Calculated properties

Formula & Space group & Functional & Remark & Result \\
\hline
tetragonal HgZnTe$_2$ & P$\bar{4}$m2 & r2SCAN+D3(BJ) & doubtful: it includes the strain energy of another functional's geometry & formation energy -0.36 eV/atom \\
orthorhombic Ag$_2$NiSn & Pmm2 & RPBE & - & volume 18.0 Å³/atom \\
monoclinic In$_2$SnSiO$_7$ & Cm & DFT-PBEsol & doubtful & hole mass (harmonic mean over directions) 2.027 m_e \\
tetragonal SbAlP$_2$ & P$\bar{4}$m2 & MACE-MPA-0 (machine-learned potential) & without LO-TO splitting & highest zone-center phonon 342 cm-1 \\